DFT results

Zn2LaMg2 in I4/mmm, #139, (110)-plane biaxial strain: -3%, cell clamped out of plane by HISS+SOC -> calculated band-gap energy 0.00 eV
Al3NPAs in Imm2, #44, (001)-plane biaxial strain: -3% by r2SCAN meta-GGA -> unit-cell parameter a 3.567 Å, lattice constant b 3.570 Å, lattice constant c 15.66 Å, calculated density 3.345 g cm⁻³, average distance from each atom to its closest neighbor 2.162 Å, d_min(N–first shell) 2.003 Å